Calculated properties

* Ag₂CdSnSTe₃ [Cm]: HSE06 volume 31.5 A^3/atom
* KGaGeSeS₃ [P1]: HSE06 min. optical phonon freq. at Γ (imag. as negative) 53.51 cm⁻¹
* ordered Ti₀.₅Hf₀.₅O₂ [I4₁/a]: SevenNet-0 (machine-learned potential) volume 10.7 A^3/atom
* LaCoP [I4₁md], (001) biaxial strain, ε = -1.6%: HSE06 (remark: without LO-TO splitting) highest phonon wavenumber at q = 0 (without LO–TO splitting) 320 cm⁻¹
* ordered Ta₀.₅Nb₂.₅Ru [I4/mmm]: PET-OMat-S (machine-learned potential) min. optical phonon freq. at Γ (imag. as negative) 119.9 cm⁻¹
* α-tungsten hexachloride: r2SCAN+D3(BJ) min. optical phonon freq. at Γ (imag. as negative) 73.32 cm⁻¹
* MgCu [P4/mmm], on the lattice of MgNi: PBEsol (remark: without LO-TO splitting) highest phonon wavenumber at q = 0 (without LO–TO splitting) 294 cm⁻¹
* KMgP [P4/nmm]: LDA volume 23.6 A^3/atom
* HfSnSe₄ [P2/m], at the lattice parameters of HfTiSe₄: rVV10 (remark: without LO-TO splitting) highest phonon wavenumber at q = 0 (without LO–TO splitting) 231 cm⁻¹
* IrSbSe [P2₁3], at the lattice parameters of IrSbS: DD-r2SCANH calculated band-gap energy 1.70 eV
* ordered Sb₂S₁.₅Se₀.₅Te [R3m]: PET-MAD-S 1.6+D3(BJ) (machine-learned potential) formation enthalpy -0.23 eV per atom
* YAgSe₂ [P3m1]: r²SCAN formation enthalpy -1.43 eV per atom